## Sc2RuPt [P4/mmm]
HSE06 hybrid DFT results
remark: without LO-TO splitting
maximum zone-center phonon frequency (no LO-TO splitting): 351 1/cm

## monoclinic Ga2AlB3N2P4 [Cm]
DFT (PBEsol) results
remark: without LO-TO splitting
maximum zone-center phonon frequency (no LO-TO splitting): 919 1/cm

## trigonal InGaSeTe [P3m1], -1% (0001) biaxial strain
r2SCAN+D3(BJ) results
remark: without LO-TO splitting
maximum zone-center phonon frequency (no LO-TO splitting): 261 1/cm

## orthorhombic ordered AlP0.6As0.4 [Imm2], at p = 1 GPa
r2SCAN meta-GGA results
remark: without LO-TO splitting
maximum zone-center phonon frequency (no LO-TO splitting): 453 1/cm

## CoCuAg8 [Cmmm], on the lattice of CoCuPt8
PET-OMat-S (machine-learned potential) results
remark: without LO-TO splitting
maximum zone-center phonon frequency (no LO-TO splitting): 238 1/cm

## orthorhombic tungsten titanium silicide (WTiSi2) [Imm2]
DFT (PBEsol) results
remark: without LO-TO splitting
maximum zone-center phonon frequency (no LO-TO splitting): 443 1/cm

## tetragonal lithium rubidium sodium sulfide (LiRbNa2S2) [P4mm]
PET-OMAD-S+D3(BJ) (machine-learned potential) results
remark: without LO-TO splitting
maximum zone-center phonon frequency (no LO-TO splitting): 354 1/cm

## orthorhombic ordered W0.5Mo0.5Pt [Cmmm]
PET-OMAD-S (machine-learned potential) results
remark: without LO-TO splitting
maximum zone-center phonon frequency (no LO-TO splitting): 191 1/cm

## tetragonal LiYO2 [I41/amd]
DFT (PBEsol) results
remark: without LO-TO splitting
maximum zone-center phonon frequency (no LO-TO splitting): 502 1/cm

## tetragonal yttrium bismuth oxide (Y2BiO2) [I4/mmm], uniaxial ε_[100] = +4.5%, ε_⊥ = 0
PET-OMat-S (machine-learned potential) results
remark: without LO-TO splitting
maximum zone-center phonon frequency (no LO-TO splitting): 496 1/cm

## trigonal HfSn2S5Se [P3m1], in the unit cell of HfTi2S5Se
rVV10 results
remark: without LO-TO splitting
maximum zone-center phonon frequency (no LO-TO splitting): 368 1/cm

## orthorhombic Rb2Na2MgZn3As4 [Fmm2], at p = 1.5 GPa
DFT (PBEsol) results
remark: without LO-TO splitting
maximum zone-center phonon frequency (no LO-TO splitting): 306 1/cm